Simulation summary

When Ga6Se7 (space group P21/m) is calculated with LDA, the computed E_gap is 0.00 eV.
We ran rVV10 on trigonal ReMoSSe3 (space group P3m1, No. 156) and found that its DOS within ~0.2 eV of E_F is 0.605 states/eV per atom and its spin polarization near the Fermi level is 4.20 %.
When monoclinic Ga8PAs7 (space group Cm, No. 8) is calculated with PBE+D3(BJ) (remark: doubtful: the gap is so narrow that the bands may be inverted), the conduction-band effective mass is 0.02 mₑ.
When monoclinic RuCoNi2Si8 (space group P2/m, No. 10) (biaxial ε_∥ = -2%, (001) plane) is calculated with LDA (remark: doubtful), the strain energy is 10.33 meV per atom.